DFT results

crystal	symmetry	case	functional	remark	highest stable charge state [e]	lower end of the stable charge-state range [e]
ordered Mg0.125Zn0.875Se	F-43m	Ga incorporated on the Zn sublattice, ordered alloy, 24g, Se×4 at 2.46 Å on average	HSE06 hybrid DFT	a further charge may be stable; this method missed its lab check	1	0.00